Simulation summary

Calculations on trigonal Nb₃SeI₄Br₃ [P3m1] with r2SCAN+rVV10 yield a n(Nb 4d) per atom summed over filled states of 4.1, a mean energy of the filled niobium 4d states measured from the valence band edge of -2.27 eV, a n(Se 4p) per atom summed over filled states of 4.2, a mean energy of the filled selenium 4p states measured from the valence band edge of -2.80 eV, a n(I 5p) per atom summed over filled states of 5.2 and a mean energy of the filled iodine 5p states measured from the valence band edge of -2.54 eV.

With r²SCAN, we obtain for tetragonal Tl₃TcSc₄ [P4/mmm] a n(Tl 6p) per atom summed over filled states of 2.4 and a Tl 6p-band center vs. E_F (occupied states) of -2.41 eV.

With r²SCAN, we obtain for orthorhombic FeCr [Cmme] a n(Cr 3d) per atom summed over filled states of 5.2, a Cr 3d-band center vs. E_F (occupied states) of -2.33 eV, a n(Fe 3d) per atom summed over filled states of 6.8 and a Fe 3d-band center vs. E_F (occupied states) of -2.60 eV.

Calculations on tetragonal Sn₃La₅ [I4/mcm] with r²SCAN yield a n(La 5d) per atom summed over filled states of 2.1, a La 5d-band center vs. E_F (occupied states) of -1.49 eV, a n(La 4f) per atom summed over filled states of 0.1, a La 4f-band center vs. E_F (occupied states) of -1.15 eV, a n(Sn 5s) per atom summed over filled states of 1.4 and a Sn 5s-band center vs. E_F (occupied states) of -7.01 eV.